{"compound": "zirconium(IV) sulfide", "space_group": "P21/c", "method": "PET-MAD-S 1.6+D3(BJ) (machine-learned potential)", "energy relative to the P42/nmc phase [meV/atom]": -179.2}
{"compound": "anatase-type zirconium oxide", "method": "rigid-ion Morse (force field)", "remark": "doubtful", "energy relative to the P42/nmc phase [meV/atom]": 30.47}